Crystal	Space group	System	measured	Theory	Remark	Result
TaRuIrCo	Pmmm	under 7.5 GPa	-	WC	-	DOS near EF (about ±0.2 eV) 0.834 states/eV per atom; average electron speed at the Fermi level 3.986 10⁵ m/s
InAsO4	P3121	-	InAsO4 (phase not stated): formation enthalpy = -233.8 kcal/mol (298 K)	PBEsol	-	E_f -1.3 eV per atom
NbW	Cmmm	at 12 GPa	-	PBE	-	theoretical band gap 0.0 eV
CdZnO₂	Cm	relaxed from Cm polymorph 2	-	r2SCAN	-	theoretical band gap 0.5 eV
Lu3ScV4O16	C222	-	-	r2SCAN	-	maximum local spin moment 0.000 μ_B
SnZrTi₂O₈	Pmm2	under 9 GPa	-	PBEsol	-	longest Sn–neighbour distance in the first coordination sphere 2.000 Å; dilatation ΔV/V -4.545 %
WMoS₂Se₂	Cm	+1.6% strain along [010], no Poisson relaxation	-	PBE+D3(BJ)	without LO-TO splitting	highest optical phonon frequency at Γ 402 cm-1
Ca₂BiCl	P3m1	lattice parameters set to Ca₂SbCl values	-	PBEsol	doubtful	static dielectric constant κ 11
Ba3HfSn2O9	Cmmm	-	-	LAK	-	average electron effective mass 0.32 m_e
PbZnSe2	P3m1	-	-	PBE	-	density ρ 5.793 g/cm^3; mean distance to the closest neighbouring atom 2.610 Å; lattice constant a 4.135 Å; lattice parameter c 8.332 Å; ⟨dNN⟩ (Zn site, 4-fold coordination) 2.517 Å
AgCuCl2	P4/mmm	-	-	r2SCAN+D3(BJ)	doubtful: it includes the strain energy of another functional's geometry	E_f -0.5 eV per atom
Pb2FeNbO6	Fm-3m	at 5 GPa	PbFe0.5Nb0.5O3 (alloy, rhombohedral perovskite, R3) at ambient pressure: ordered moment = 2.55 μB (polycrystal, for Fe, 4.2 K, neutron diffraction)	PBE	-	maximum local spin moment 4.203 μ_B
FeRu	R3̄m	-	-	MS2	not the ground state; doubtful: it includes the strain energy of another functional's geometry	E_f 0.2 eV per atom
Ca₂P	R3̄m	-	-	PBE+D3(BJ)	-	density ρ 1.876 g/cm^3; mean distance to the closest neighbouring atom 2.810 Å; lattice constant a 4.160 Å; lattice parameter c 19.69 Å; ⟨dNN⟩ (P site, 6-fold coordination) 2.810 Å
Se	P3121	+2% biaxial strain in the (0001) plane	-	LDA	-	ΔE vs. the undeformed cell 2.050 meV atom⁻¹; average in-plane stress (tensile positive) 0.782 GPa
CdSnO₂	P4mm	lattice parameters set to MgSnO₂ values	-	PBE+D3(BJ)	-	average electron effective mass 0.33 m_e